An N atom (in C4H12N2Zr; bonded to 2 C and Zr, and to Zr of the surface) of the adsorbed product of the step O-H* + O-Zr(NMe2)3* → (O)2Zr(NMe2)2* + HNMe2 (earlier: Zr(NMe2)4 binds at O-H and loses NMe2 as HNMe2) on hydroxylated (-111) surface of monoclinic ZrO2 with 4.5 bridging OH groups per nm² (coverage 0.75 per nm²) was studied in r²SCAN+rVV10 (remark: the product may have lower forms), where its min. N-C bond distance equals 1.46 Å, its largest bond length d(N–C) equals 1.47 Å, its r(N-Zr) equals 2.24 Å, its length of the N-Zr bond to the substrate equals 2.39 Å and its z coordinate relative to the highest non-hydrogen atom of the slab without adsorbate equals 1.1 Å. An N atom (bonded to 2 C and Si, and to Mo of the surface; one of 2 alike) of intact adsorbed SiH2(NEt2)2 on bare Mo(110) (coverage 0.65 per nm²) was studied in r²SCAN+rVV10 (remark: at best metastable, as a reacted form is lower), where its min. N-C bond distance equals 1.48 Å, its largest bond length d(N–C) equals 1.49 Å, its r(N-Si) equals 1.81 Å, its length of the N-Mo bond to the substrate equals 2.57 Å and its z coordinate relative to the highest non-hydrogen atom of the slab without adsorbate equals 2.6 Å. An N atom (in C6H16NSi; bonded to 2 C and Si, and to Ga of the surface) of reacted SiH3(NiPr2) (split into C6H16NSi (on Ga and N) and H (on Ga)) on bare GaN (10-10) substrate (coverage 1.01 per nm²) was studied in r²SCAN+rVV10 (remark: other products may be lower), where its min. N-C bond distance equals 1.52 Å, its largest bond length d(N–C) equals 1.53 Å, its r(N-Si) equals 1.84 Å, its length of the N-Ga bond to the substrate equals 2.28 Å and its z coordinate relative to the highest non-hydrogen atom of the slab without adsorbate equals 2.1 Å. Within r²SCAN+rVV10, an N atom (in C6H18HfN3; bonded to 2 C, and to Ge of the surface) of the adsorbed product of the step Hf(NMe2)3* → Hf(NMe2)2* + NMe2* (earlier: Hf(NMe2)4 dissociates at its bond to NMe2) on clean Ge(100)-p(2×2) surface with asymmetric dimers (coverage 0.78 per nm²) (remark: the product may have lower forms) is found to have a min. N-C bond distance of 1.40 Å, a largest bond length d(N–C) of 1.45 Å, a length of the N-Ge bond to the substrate of 1.91 Å and a z coordinate relative to the highest non-hydrogen atom of the slab without adsorbate of 1.2 Å. An N atom (bonded to 2 C and Si, and to Cu of the surface) of intact adsorbed SiH3(NEt2) on bare Cu(111) surface (coverage 1.14 per nm²) was studied in r²SCAN+rVV10, where its min. N-C bond distance equals 1.48 Å, its largest bond length d(N–C) equals 1.49 Å, its r(N-Si) equals 1.79 Å, its length of the N-Cu bond to the substrate equals 2.22 Å and its z coordinate relative to the highest non-hydrogen atom of the slab without adsorbate equals 2.3 Å. Within r²SCAN+rVV10, an N atom (in C6H19N3OTa; bonded to 2 C and Ta; accepting an H bond from O; one of 2 alike) of the adsorbed product of the step O-Ta(NMe2)4* + H2O → O-Ta(NMe2)3(OH)* + HNMe2 (earlier: Ta(NMe2)5 binds at O-H and loses NMe2 as HNMe2) on hydroxylated monoclinic HfO2 (-111) facet with 2.3 terminal OH and 2.3 μ-OH groups per nm² (coverage 0.76 per nm²) (remark: the product may have lower forms) is found to have a min. N-C bond distance of 1.45 Å, a largest bond length d(N–C) of 1.46 Å, a r(N-Ta) of 2.04 Å, a length of the hydrogen bond accepted from oxygen, measured between H and the acceptor of 2.23 Å and a z coordinate relative to the highest non-hydrogen atom of the slab without adsorbate of 2.2 Å. Within r²SCAN+rVV10, an N atom (bonded to 2 C and Hf) of intact adsorbed Hf(NMe2)4 on (NH2 + H)/AlN(10-10) (one Al-NH2 bond per top Al, one N-H bond per top N) (coverage 1.08 per nm²) is found to have a min. N-C bond distance of 1.44 Å, a largest bond length d(N–C) of 1.45 Å, a r(N-Hf) of 2.04 Å and a z coordinate relative to the highest non-hydrogen atom of the slab without adsorbate of 4.8 Å. Within r²SCAN+rVV10, an N atom (bonded to 2 C and Zr; one of 3 alike) of intact adsorbed Zr(NMe2)4 on α-cristobalite SiO2(101) with 4.9 F per nm² (coverage 0.61 per nm²) (remark: at best metastable, as a reacted form is lower) is found to have a min. N-C bond distance of 1.44 Å, a largest bond length d(N–C) of 1.45 Å, a r(N-Zr) of 2.03 Å and a z coordinate relative to the highest non-hydrogen atom of the slab without adsorbate of 2.3 Å.